crystal & symmetry & case & method & remark & result \\
\hline
tetragonal CaAl$_{2}$GaSi & I4mm, No. 107 & - & LDA+U & - & DOS near E$_{F}$ (about ±0.2 eV) 0.441 states/eV per atom \\
rhombohedral Sc$_{2}$N & R-3m, No. 166 & - & SCAN+rVV10 & - & atomic volume 15.9 Å3/atom \\
orthorhombic Sc$_{4}$As$_{3}$S & Cmmm, No. 65 & -2% isotropic strain within the (001) plane & PBEsol & without LO-TO splitting & highest-frequency Γ mode without LO–TO splitting 314 cm⁻¹ \\
monoclinic InAl & C2/m, No. 12 & - & PBEsol & - & DOS near E$_{F}$ (about ±0.2 eV) 0.424 states/eV per atom; Fermi-surface average of v$_{F}$ 13.82 10⁵ m/s; isotropically averaged Drude plasma energy 11.50 eV; mean ρ$_{0}$ × λ over crystal directions 5.956 10⁻¹⁶ Ω m² \\
rhombohedral Ir$_{4}$SeS$_{3}$F$_{4}$ & R3m, No. 160 & - & PET-MAD-S 1.6+D3(BJ) (machine-learned potential) & - & C44 5.42 GPa; maximum zone-centre phonon frequency ω$_{max}$ of the modelled cell 422.2 cm⁻¹; mixing enthalpy with respect to R3m IrSF and R3m IrSeF -1.039 meV/atom; Poisson's ratio from the Hill-averaged bulk and shear moduli 0.328 \\
CsLiCdS2 & I-4m2 & - & PET-OMat-S (machine-learned potential) & - & heat of formation -1.08 eV per atom \\
hexagonal Cr$_{3}$N & P6$_{3}$22, No. 182 & -4.5% isotropic strain within the (0001) plane & HSE12s & without LO-TO splitting & highest-frequency Γ mode without LO–TO splitting 738 cm⁻¹ \\
tetragonal Zn$_{2}$PBr & P-4m2, No. 115 & - & PBEsol & - & compression modulus 51 GPa \\
YHfAl & P4/nmm & - & PBEsol & - & heat of formation -0.23 eV per atom \\
Mg2Sn2Se3Te & Cm & -2% biaxial strain in the (100) plane & LDA & - & E(ε) − E(0) 5.356 meV/atom; average in-plane normal stress (+ tensile, − compressive) -1.829 GPa \\
tetragonal Ba$_{4}$Ga$_{4}$Al$_{3}$Si & I-42m, No. 121 & - & MACE-MPA-0 (machine-learned potential) & - & compression modulus 28 GPa \\
cubic ZrAgCu$_{4}$ & F-43m, No. 216 & - & AM05 & - & heat of formation -0.17 eV per atom \\
SnSi7 & P-4m2 & - & GFN1-xTB (tight binding) & doubtful: the gap is so narrow that the bands may be crossed or inverted & calculated minimum direct energy gap 0.429 eV \\
cubic YTiPtPd & F-43m, No. 216 & - & r2SCAN & - & atomic volume 18.5 Å3/atom \\
NiIn4 & Pm-3m & - & PBEsol & without LO-TO splitting & highest-frequency Γ mode without LO–TO splitting 284 cm⁻¹ \\
trigonal AcCuSeO$_{6}$ & P312, No. 149 & - & SevenNet-l3i5+D3(BJ) (machine-learned potential) & - & heat of formation -1.44 eV per atom \\
hexagonal TiNbSnC & P-6m2, No. 187 & - & rMS-RPBEl & - & calculated electronic band gap 0.00 eV \\
tetragonal ZrNiCuSi$_{2}$ & I-4m2, No. 119 & -1.2% uniaxial deformation along [100] & PBEsol & - & DOS near E$_{F}$ (about ±0.2 eV) 0.283 states/eV per atom; E(ε) − E(0) 1.218 meV/atom; uniaxial normal stress (compression negative) -2.300 GPa \\
tetragonal LaTaN$_{2}$Se & P4mm, No. 99 & - & PBEsol & doubtful & ε$_{∞}$ (isotropic average) 10.26; direction-averaged lattice contribution to the thermal conductivity at 300 K 13.31 W/mK; κ$_{lat}$ ⊥ c at 300 K 17.23 W/mK; κ$_{L}$ along the c axis at 300 K 5.476 W/mK; orientation-averaged phonon thermal conductivity at 300 K for isotopically pure material 13.49 W/mK; long-wavelength refractive index n$_{∞}$ averaged over polarisation directions 3.203 \\
orthorhombic Zn$_{2}$Si & Immm, No. 71 & - & r2SCAN & - & heat of formation 0.30 eV per atom \\
cubic Na$_{2}$Rh & Fm-3m, No. 225 & - & PET-OMat-S (machine-learned potential) & - & C11 19.19 GPa; C12 12.88 GPa; C44 -2.33 GPa \\
cubic TiNi$_{2}$ & Fd-3m, No. 227 & +1.6% axial strain along [001] at fixed cross-section & LDA & - & DOS near E$_{F}$ (about ±0.2 eV) 1.346 states/eV per atom; E(ε) − E(0) 3.095 meV/atom; uniaxial normal stress (compression negative) 5.053 GPa \\
monoclinic Sc$_{4}$O$_{4}$IBr$_{3}$ & Cm, No. 8 & - & HSE06+D3(BJ) & doubtful & m$_{h}$* (harmonic average over directions) 0.695 mₑ \\
monoclinic YInGe$_{2}$O$_{7}$ & C2, No. 5 & - & PBEsol & - & heat of formation -2.18 eV per atom \\
orthorhombic Cu$_{2}$HgSiSe$_{2}$Te$_{2}$ & Fmm2, No. 42 & - & PET-MAD-S 1.6 (machine-learned potential) & - & compression modulus 57 GPa \\
monoclinic Ag$_{2}$InAlS$_{2}$Se$_{2}$ & C2, No. 5 & - & HSE06 & - & average distance from the Ag site to its 4 nearest neighbors 2.632 Å \\
triclinic Mg$_{2}$Cd$_{2}$Zn$_{2}$SeS$_{5}$ & P1, No. 1 & - & HSE06 & - & electron band mass 0.21 mₑ \\
tetragonal Sc$_{2}$TiN$_{3}$ & I4/mmm, No. 139 & - & SevenNet-l3i5 (machine-learned potential) & - & C44 132.3 GPa; Poisson's ratio from the Hill-averaged bulk and shear moduli 0.251; longitudinal sound speed in the polycrystalline material 9.449 km/s; polycrystalline transverse sound velocity 5.451 km/s; θ$_{D}$ from the mean sound velocity 814.4 K \\
Li2HOCl & P4mm & - & HSE06+D3(BJ) & doubtful & m$_{h}$* (harmonic average over directions) 1.282 mₑ \\
orthorhombic NbMoB$_{2}$ & Pmc2$_{1}$, No. 26 & - & PBEsol & - & lowest q = 0 optical phonon frequency ν$_{opt}$ (minus sign if imaginary) 161.4 cm⁻¹; λ 0.674; average distance an electron travels between collisions at 300 K 4.929 nm \\
orthorhombic Ga$_{4}$S$_{4}$TeSe & Imm2, No. 44 & - & r2SCAN & - & maximum zone-centre phonon frequency ω$_{max}$ of the modelled cell 389.6 cm⁻¹; mixing enthalpy with respect to I41md Ga$_{2}$S$_{2}$Te and I41md Ga$_{2}$S$_{2}$Se 1.551 meV/atom \\
monoclinic Hg$_{2}$Ge$_{2}$Sb$_{3}$As & C2, No. 5 & - & HSE06 & - & heat of formation 0.03 eV per atom \\